First-principles data

Q: What does rVV10 give for a Cuᵢ⁰ center in Pb4 S5 Sn1 in C2/m, monoclinic (supercell size: 30 atoms, reference: pure elements)?
A: The formation energy is 1.53 eV.

Q: What does r2SCAN+SOC give for Bi1 Ca2 Sb1 in R3m, rhombohedral (remark: doubtful: it includes the strain energy of another functional's geometry)?
A: The formation energy is -0.95 eV per atom.

Q: What does PBEsol give for a (110) film of Sc2RuSn (about 9 Å thick (on the ordered crystal's own axes), with Ni for the outermost Ru)?
A: The calculated band gap is 0.00 eV.

Q: What does r2SCAN give for an Agᵢ⁰ center in Ag9 In4 in P-43m, cubic (supercell size: 52 atoms)?
A: The largest shift of a host atom is 0.610 Å.

Task: estimate the HSE06 result for the Ag2 Ge1 K2 S4(001) surface in Fddd, orthorhombic (15.5 Å thick).
Answer: calculated smallest direct gap 3.089 eV

Q: What does HSE06 give for the (100) surface of YBiV2O8 in I-4m2 (3.6 Å film)?
A: The surface energy is 0.48 J/m².

Q: What does r2SCAN give for a Vac(Fe)⁰ center in Fe2 Ga9 La1 in P6/mmm, hexagonal (supercell size: 24 atoms, reference: pure elements)?
A: The formation energy is 0.51 eV.

Q: What does r2SCAN give for a Vac(Ti)⁰ center in Ag1 Al3 Ti1 in R3m, rhombohedral (supercell size: 35 atoms)?
A: The mean outward shift of the defect site's first shell of neighbours is 0.035 Å and the largest shift of a host atom is 0.076 Å.